## 4H-silicon carbide, pair made of antisite Si on the C sublattice and vanadium on the Si site, 4H polytype, charge +2, spin 1/2, on the hexagonal site of C and the hexagonal site of Si, about Cs symmetry, nucleus: V with 4 C at 2.14 to 2.39 Å and 6 Si at 2.17 to 2.64 Å, part of the defect and with the most spin
PBEsol on HSE06 geometries results
remark: not checked against measurements
⁵¹V quadrupolar coupling constant: -4.93 MHz